Calculated properties

| formula | space group | system | functional | remark | result |
|---|---|---|---|---|---|
| PmAlO3 | R-3c, No. 167 | H in an interstitial position (H_i) | DFT (r2SCAN) | 4f moments left out | E_b of one added H atom -3.59 eV; ΔV_rel(H_i) 4.4 Å^3; change in total magnetic moment of the cell on adding one H atom 1 Bohr magnetons |
| Zn19Hf3Zr16NbN40 | Cm, No. 8 | H in an interstitial position (H_i) | DFT (r2SCAN) | - | E_b of one added H atom 2.31 eV; ΔV_rel(H_i) 0.5 Å^3; change in total magnetic moment of the cell on adding one H atom 0.00 Bohr magnetons |
| NdAlO3 | R-3c, No. 167 | H in an interstitial position (H_i) | DFT (r2SCAN) | may include the filling of a band | E_b of one added H atom -3.60 eV |
| W31N48 | P-31m | interstitial H | DFT (r2SCAN) | - | E_b of one added H atom 2.24 eV; ΔV_rel(H_i) 0.0 Å^3 |
| Pt2B | Pnnm, No. 58 | H in an interstitial position (H_i) | DFT (r2SCAN) | - | E_b of one added H atom -0.43 eV; ΔV_rel(H_i) 3.0 Å^3; change in total magnetic moment of the cell on adding one H atom 0.00 Bohr magnetons |
| Sr15Ti16N32 | P4mm, No. 99 | H in an interstitial position (H_i) | DFT (r2SCAN) | - | E_b of one added H atom 1.95 eV; ΔV_rel(H_i) -2.9 Å^3; change in total magnetic moment of the cell on adding one H atom -0.72 Bohr magnetons |
| HfTi2N3 | Cmcm, No. 63 | H in an interstitial position (H_i) | DFT (r2SCAN) | - | E_b of one added H atom -2.02 eV; ΔV_rel(H_i) 3.0 Å^3; change in total magnetic moment of the cell on adding one H atom 0.00 Bohr magnetons |
| Mg11Zn4TiS16 | Fmm2, No. 42 | H in an interstitial position (H_i) | DFT (r2SCAN) | - | E_b of one added H atom -0.77 eV; ΔV_rel(H_i) 19.5 Å^3; change in total magnetic moment of the cell on adding one H atom -0.92 Bohr magnetons |
| LiMnPO4 | Cmcm, No. 63 | H in an interstitial position (H_i) | r2SCAN+U | - | E_b of one added H atom -2.56 eV; ΔV_rel(H_i) 7.5 Å^3; change in total magnetic moment of the cell on adding one H atom 1 Bohr magnetons |
| SrNi4B | Pnma, No. 62 | H in an interstitial position (H_i) | DFT (r2SCAN) | - | E_b of one added H atom 0.37 eV; ΔV_rel(H_i) 3.6 Å^3; change in total magnetic moment of the cell on adding one H atom 0.00 Bohr magnetons |
| Lu5Pd2Cu | I4/mcm, No. 140 | H in an interstitial position (H_i) | DFT (r2SCAN) | in a cell of 16 atoms | E_b of one added H atom 1.13 eV; ΔV_rel(H_i) 1.5 Å^3 |
| W2MoGeSi5 | Cmmm, No. 65 | H in an interstitial position (H_i) | DFT (r2SCAN) | - | E_b of one added H atom -1.38 eV; ΔV_rel(H_i) 3.3 Å^3; change in total magnetic moment of the cell on adding one H atom 0.00 Bohr magnetons |